| formula | case | theory | proportion of Fe 3d character in the extra electron's orbital in the optimised anion structure [%] | proportion of C 2p character in the extra electron's orbital in the optimised anion structure [%] | proportion of C 2s character in the extra electron's orbital in the optimised anion structure [%] | proportion of O 2p character in the extra electron's orbital in the optimised anion structure [%] | RMS orbital radius of the additional electron in the relaxed negative ion [angstrom] |
|---|---|---|---|---|---|---|---|
| gaseous FeCpEt(CO)2 | name: dicarbonyl(cyclopentadienyl)(ethyl)iron | ωB97M-V//ωB97X-D3(BJ) | 55 | 25 | 11 | 5 | 1.7 |